Simulation summary

Calculations on Ir(Me-amd) adsorbed on Si-terminated IrSi(011) (axes b < a < c) precovered with 15.3 Si per nm² (1.57 nm² cell, Me-amd: N,N'-dimethylacetamidinate) with rev-vdW-DF2 (remark: the surface itself rearranges; the layer rearranges into a higher form than its reference, and a lower one may exist; the layer is metastable) yield a shortest Ir–Si bond length between adsorbate and surface of 2.34 angstrom, a shortest N–Si bond length between adsorbate and surface of 1.80 angstrom, an intra-adsorbate Ir–N bond length of 2.15 angstrom, a r_max(C–N), adsorbate-internal bonds of 1.46 angstrom and a length of the C–C bond in the adsorbed state of 1.50 angstrom.
With optB88-vdW//rev-vdW-DF2, we obtain for CHCHCHCHCCHCH(ads) → CHCHCCHCH(ads) + C2H2(ads) on Rh(100) (remark: not checked against measurements) a ΔE of reaction with adsorbates at infinite separation of -0.37 eV.
Calculations on an ordered monolayer of the phosphonic acid C10H6F17O3P (R-PO(OH)2 → RPO3H* + ½ H2, R = 1H,1H,2H,2H-perfluorodecyl) on bare Pd(111) (3.81 molecules per nm², 1 per cell) with r²SCAN+rVV10 on rev-vdW-DF2 geometries (remark: this kind of calculation missed its lab check; r2SCAN+rVV10's magnetism here may be an artefact; such changes were mostly too negative) yield a work function shift ΔΦ on coating of 0.85 eV.
Calculations on Cd-substituted cubic BN (F-43m) ([Cd] = 5.3×10²¹ cm⁻³, 6.25% of B sites) (periodic array of neutral dopants, at the undoped r2SCAN lattice, no spin-orbit coupling) with TASK on r²SCAN geometries (remark: not checked against measurements; its carriers are neither clearly free nor bound; the valence band edge is ill-defined) yield a calculated mean energy of the second-lowest minority-spin in-gap impurity band relative to the VBM of 0.63 eV, a calculated bottom of the second-lowest minority-spin impurity band in the gap above the valence band edge of 0.45 eV, a calculated upper edge of the second-lowest minority-spin in-gap impurity band relative to the VBM of 0.96 eV, a fractional occupancy of the second-lowest impurity band in the band gap, minority spin of 52 %, a fraction on Cd of the second-lowest minority-spin impurity band in the band gap of 20 % and a contribution from atoms neighbouring the Cd impurity to the second-lowest-lying minority-spin defect band in the gap of 44 %.
With RPBE + harmonic transition-state theory on rescaled r²SCAN geometries and vibrations, we obtain for fluorine hopping between interstitial positions in NbN (niobium(III) nitride) (space group P-6m2) (in the fastest direction, along [001]) (remark: not checked against measurements) a log₁₀ D (D in m²/s) at 100 °C of -42.8, a log₁₀ D (D in m²/s) at 400 °C of -26.4, a log₁₀ D (D in m²/s) at 800 °C of -18.8, an effective activation energy of diffusivity, −kB d(ln D)/d(1/T), at 400 °C of 2.73 eV and a common logarithm of the diffusion frequency factor D₀ in m²/s at 400 °C of -6.0.
Calculations on gaseous AlMe2(OtBu) (name: (tert-butoxo)dimethylaluminium) with G0W0@ωB97X-D3(BJ)//ωB97X-D3(BJ) yield a BE of occupied level 1 (levels counted from the highest, degeneracies grouped) of 9.8 eV.
Calculations on Ca on Ga's site next to a vacancy of O in β-Ga2O3 (space group C2/m) (charge +2, spin 1/2, on the Ga site with 4 O at a mean 1.84 Å and the O site with 3 Ga at a mean 1.91 Å, about C1 symmetry, nucleus: Ga with 6 O at 1.92 to 2.08 Å, 2.06 Å from the atom with the most spin) with r²SCAN on HSE06 geometries yield a ∫(ρ↑ − ρ↓) dV over the atom's Voronoi cell of -0.007 electrons.
With PBEsol on HSE06 geometries, we obtain for the Mg(In)–Al(In) center in bixbyite diindium trioxide (charge 0, spin 1/2, on the In site with 6 O at a mean 2.18 Å and the In site with 6 O at a mean 2.19 Å, about C1 symmetry, nucleus: In with 6 O at 2.13 to 2.35 Å, 2.35 Å from the atom with the most spin) (remark: a lower, rearranged state exists; the isotropic part lacks core polarization) an isotropic part of the ¹¹⁵In hyperfine interaction of -47.3 MHz and an axial component of the ¹¹⁵In hyperfine tensor, (A∥ − a_iso)/2 of -1.95 MHz.
Calculations on a C atom (bonded to 3 H and C; one of 4 alike) of intact adsorbed Si(OEt)4 on amorphous Al2O3 bearing 7.2 OH groups per square nanometer (coverage 0.45 per nm²) with r²SCAN on r²SCAN+rVV10 geometries (remark: one small patch, and a learned potential made the glass; the surface is metastable, as it has a lower form) yield an atoms-in-molecules (AIM) charge on C in the ground state of 0.10 e, a Bader charge of C with the core hole (hole charge included) of -1.14 e, an adsorbate Bader electron gain in the core-hole state (overstates charge transfer) of 0.07 and a full span of initial-state C 1s XPS shifts within the set of like atoms (highest − lowest) of 0.36 eV.
Calculations on (Mg, Mo) co-doped layered hexagonal GaN with 25% Mg and 8.33% Mo on the cation sites, layers held flat (stress-free, one quasi-random Ga32Mg12Mo4N48 cell) with PBEsol (remark: not checked against measurements; an electronic state is unsure) yield a unit-cell parameter a of 3.404 angstrom and a unit-cell parameter c of 4.574 angstrom.
Calculations on the Al(Ge)–Al(Ge) center in rutile germanium(IV) oxide (charge -1, spin 1/2, about Cs symmetry, nucleus: O with 2 Ge at 1.85 to 1.88 Å and 1 Al at 1.88 Å, 2.65 Å from the atom with the most spin, mean of 2 alike) with PBEsol on HSE06 geometries yield an isotropic hyperfine parameter a for ¹⁷O of -2.05 MHz, a uniaxial hyperfine constant b of the oxygen-17 nucleus (A∥ = a + 2b) of -6.38 MHz, a ¹⁷O CQ of 5.86 MHz and a ∫(ρ↑ − ρ↓) dV over the atom's Voronoi cell of 0.038 electrons.
With rev-vdW-DF2, we obtain for the reaction SiI2OC(CH3)(CHC(CH3)(O))* → SiIOC(CH3)(CHC(CH3)(O))* + I* on Co/Si-terminated CoSi2(110) (remark: not checked against measurements) a ΔE of reaction with adsorbates at infinite separation of -0.29 eV.
With HSE06, we obtain for wurtzite GaN with Be on 16.7% of the cation sites and Ge on 16.7% of the cation sites (stress-free, one quasi-random Ga32Be8Ge8N48 cell) (remark: this method missed its lab check) a calculated electronic band gap (counting any defect levels) of 3.05 eV.
Calculations on dissociation of adsorbed H2O2 into 2 adsorbed OH on Ir(111) at an O precoverage of 9.7 nm⁻² (1.03 nm² cell) with optB88-vdW//rev-vdW-DF2 (remark: the same calculation in rev-vdW-DF2 missed its lab check on clean surfaces' barriers; a structure isn't fully relaxed; the layer rearranges into a higher form than its reference, and a lower one may exist; the search may have missed a lower arrangement of the layer; any barrier to entering the layer is left out) yield a transition-state level on the energy profile, with the gas-phase reactant as zero of -0.21 eV.
Calculations on the V(La)–Hf(La) center in A-type lanthanum sesquioxide (charge +1, spin 1/2, about C1 symmetry, nucleus: O with 1 O at 1.33 Å and 5 La at 2.75 to 2.95 Å, 1.33 Å from the atom with the most spin) with r²SCAN on HSE06 geometries (remark: a lower, rearranged state exists) yield a ∫(ρ↑ − ρ↓) dV over the atom's Voronoi cell of 0.374 electrons.
With ωB97M-V/SMD//B3LYP-D4, we obtain for the aqueous cleavage of the Si-B bond of SiF3-BH3⁻ (a cluster model of boron-doped silicon) by HF (3 further explicit waters, etchant at 1 mol/L, associative path) (remark: this method missed its lab check) a gas-phase electronic component of the free-energy barrier at 25 °C of 99.8 kJ mol⁻¹, a solvation part of ΔG_act (continuum model, T = 25 °C) of -26.7 kJ mol⁻¹, a ΔZPE‡ at 25 °C of 1.8 kJ mol⁻¹, a finite-temperature enthalpy correction to the Gibbs free energy barrier (without ZPVE) at 25 °C of 2.2 kJ mol⁻¹ and a −TΔ‡S (25 °C) of 43.5 kJ mol⁻¹.